We ran r2SCAN meta-GGA on a Ga atom (bonded to 4 O; 3.58 Å from the defect) at an O vacancy holding one H (charge -1; as H on metal; the missing O was bonded to 2 In and 1 Ga; nearest metals In at 1.4 Å, In at 1.8 Å, Ga at 2.3 Å, Zn at 3.4 Å and Zn at 3.4 Å) in non-crystalline In–Ga–Zn oxide with [In]:[Ga]:[Zn] = 1:3:2 (remark: such values missed their lab check; a learned potential made the glass; metals trap two of the electrons, and in HSE06 such forms are almost never as stable as charge +1; the sign means little, as η is near 1) and found that its C_Q(⁷¹Ga) is 14.1 MHz and its asymmetry ηQ of the quadrupole coupling tensor is 0.97.